DFT results

formula, symmetry, system, theory, remark, result
hafnium chloronitride, -, two-dimensional (2D) nanosheet, DFT-HSE06, -, electron affinity 4.02 eV
In2AsSb, "P-4m2, no. 115", -, DFT-r2SCAN, -, volume 31.8 Å³ per atom
LaPt2GeSi, Pmm2, "(010) surface, 6.5 Å film", DFT-PBE, -, work function 3.80 eV
Al5P4As, "Imm2, no. 44", "(100) slab, 7.8 Å film", vdW-DF-cx, -, electron affinity 4.14 eV
InAuPdSn, "P3m1, no. 156", "(11-20) slab, 4.2 Å film", DFT-PBE, doubtful, density of states within about 0.2 eV of the Fermi level 0.436 states/eV per atom
ScAl, R-3m, "Fe substituting for Al, under +4.5% of biaxial strain in the (111) plane, 1 in 16", MACE-MPA-0 (machine-learned potential), -, substitution energy 0.74 eV
TiGeO4, "Cmmm, no. 65", -, DFT-HSE06, -, computed band gap 2.82 eV
Pb6SSe5, "C2/m, no. 12", -, DFT-PBE, doubtful, electron effective mass 0.14 electron masses
vacancy-ordered double perovskite caesium hexachloromolybdate(IV), -, "(111) slab, 18.4 Å film", DFT-PBE, -, work function 5.00 eV
NiFe, "P-6m2, no. 187", "(11-20) slab, 6.2 Å film", DFT-PBEsol, -, surface energy 2.62 J/m²
NbWMo2S8, P1, "As substituting for S (site 5 of 8), 1 in 24", r2SCAN+D3(BJ), -, substitution energy 2.07 eV
α-molybdenum(III) chloride, -, "two-dimensional (2D) nanosheet, 1 layer", HSE06@PBE, -, magnetic moment 0.25 μB per atom
ullmannite-type PdSbTe, -, "(001) slab, 10.0 Å film", DFT-PBE, -, work function 4.52 eV
CoPtGeSi, P21, -, DFT-PBEsol, -, density of states within about 0.2 eV of the Fermi level 0.537 states/eV per atom
monoclinic silver(I) carbonate, -, "(001) slab, 9.8 Å film", HSE06@PBE, -, ionization energy 7.29 eV
Al5P3As2, "Imm2, no. 44", -, DFT-PBEsol, -, longitudinal speed of sound in a polycrystal 6.862 km/s; transverse speed of sound in a polycrystal 3.845 km/s; elastic Debye temperature 458.5 K